With r2SCAN+rVV10, we obtain for an SnS-type monolayer of PbSnTe2 (Sn and Te above, Pb and Te below) (uniform polarization reversal at fixed lattice, at the transition state) (remark: not checked against measurements) a shortest Pb–Te interatomic distance for Pb with 5 neighbours of 2.97 Å, a longest Pb–Te bond length (5-fold coordinated Pb) of 3.29 Å, a shortest Sn–Te interatomic distance for Sn with 5 neighbours of 2.92 Å and a longest Sn–Te bond length (5-fold coordinated Sn) of 3.39 Å.